1. Cd3Hg3S5Te (space group P3m1), neutral Hg vacancy (site 3 of 3), 36-atom cell: r²SCAN average displacement of first-nearest-neighbor atoms away from the defect site -0.117 Å, maximum change in position of a host atom 0.203 Å
2. NbSn₂S₆ (space group R-3), neutral Li at an interstitial site (Liᵢ), 36-atom supercell: r2SCAN+D3(BJ) maximum change in position of a host atom 0.280 Å